{"compound": "CuPtF6", "space_group": "P-1", "system": "Cr incorporated on the Cu sublattice (Cr_Cu) (site 1 of 2), 1 out of 6", "method": "B3LYP", "total spin magnetic moment of the cell [μ_B]": 7, "largest local magnetic moment (spin contribution) [μ_B]": 2.815}
{"compound": "Fr4IrO4", "space_group": "C2/m", "system": "neutral Fr vacancy (6-fold site), 36-atom cell", "method": "PBEsol", "remark": "not the ground state; doubtful", "total spin magnetic moment of the cell [μ_B]": 11}
{"compound": "zinc-blende BeSe", "space_group": "F-43m", "system": "Ru substituting for Be, 1 in 27", "method": "r2SCAN+D3(BJ)", "total spin magnetic moment of the cell [μ_B]": 2, "largest local magnetic moment (spin contribution) [μ_B]": 1.302}
{"compound": "Ga2AlBN4", "space_group": "P-42m", "system": "neutral N vacancy (V_N), 32 atoms per supercell", "method": "r2SCAN", "total spin magnetic moment of the cell [μ_B]": 1, "largest local magnetic moment (spin contribution) [μ_B]": 0.170}
{"compound": "GdCuO2", "space_group": "P6_3/mmc", "system": "Sc incorporated on the Gd sublattice (Sc_Gd), 1 out of 8", "method": "r2SCAN", "total spin magnetic moment of the cell [μ_B]": 49, "largest local magnetic moment (spin contribution) [μ_B]": 6.911}
{"compound": "AgCN4H4", "space_group": "P-1", "system": "neutral N-on-Ag antisite, 40-site supercell", "method": "r2SCAN+D3(BJ)", "total spin magnetic moment of the cell [μ_B]": 2}
{"compound": "La4Zr3O12", "space_group": "R-3", "system": "neutral La-on-Zr antisite defect (La_Zr) (site 2 of 2), 38 atoms per supercell", "method": "BLYP", "total spin magnetic moment of the cell [μ_B]": 1, "largest local magnetic moment (spin contribution) [μ_B]": 0.251}
{"compound": "beta-Lu2Si2O7", "system": "In incorporated on the Si sublattice (In_Si), 1 out of 8", "method": "MVS", "total spin magnetic moment of the cell [μ_B]": 1.015, "largest local magnetic moment (spin contribution) [μ_B]": 0.623}
{"compound": "Fe3GaSn2", "space_group": "P6/mmm", "system": "neutral Ga-on-Sn antisite defect (Ga_Sn), 36 atoms per supercell", "method": "vdW-DF2", "remark": "doubtful", "total spin magnetic moment of the cell [μ_B]": 0.001, "largest local magnetic moment (spin contribution) [μ_B]": 1.925}
{"compound": "Sn2TiO4", "space_group": "P4_2/mbc", "system": "Hf incorporated on the Sn sublattice (Hf_Sn), 1 out of 8", "method": "AM05+U+SOC", "remark": "doubtful: the moment doesn't fit the electron count, so bands are partly filled on this k-mesh", "total spin magnetic moment of the cell [μ_B]": 1.051, "largest local magnetic moment (spin contribution) [μ_B]": 0.235, "maximum on-site orbital magnetic moment (absolute value) [μ_B]": 0.035}
{"compound": "SrHfO3", "space_group": "Cmcm", "system": "Re incorporated on the Sr sublattice (Re_Sr) (8-fold site), 1 out of 8", "method": "r2SCAN", "total spin magnetic moment of the cell [μ_B]": 3, "largest local magnetic moment (spin contribution) [μ_B]": 1.657}
{"compound": "Ca3RuO6", "space_group": "R-3", "system": "neutral O vacancy (V_O) (site 1 of 2), 40 atoms per supercell", "method": "PBEsol", "total spin magnetic moment of the cell [μ_B]": 10, "largest local magnetic moment (spin contribution) [μ_B]": 1.456}